Compound  Space group  Theory  CBM effective mass [m0]
triclinic CaSb2F12  P-1  LDA  0.86